DFT results

bixbyite In2O3 (Ia-3), Zr on In's site next to interstitial O, charge 0, spin 1/2, on the In site with 6 O at a mean 2.19 Å, about C1 symmetry, nucleus: In with 6 O at 2.13 to 2.27 Å, 3.11 Å from the atom with the most spin
functional: DD-PBE0 on HSE06 geometries
remark: this charge is never the stable one; the isotropic part lacks core polarization
isotropic ¹¹⁵In hyperfine coupling a: -45.4 MHz
axial ¹¹⁵In hyperfine coupling b (A∥ = a + 2b): -1.24 MHz